With SevenNet-0 (machine-learned potential), we obtain for C40 vanadium disilicide (-1.6% uniaxial strain parallel to [11-20]) an energy relative to the unstrained cell of 1.523 meV/atom and a uniaxial stress, positive in tension of -2.394 GPa.
Calculations on lutetium tantalate in P-4m2 with PBEsol (remark: doubtful) yield an electron effective mass of 0.64 m_e.